Calculated properties

With r2SCAN, we obtain for La2Y2Mg2AlGa [No. 28] ((2,2) superlattice) a mean bond length at the Ga site for 13-fold coordination of 3.395 Å.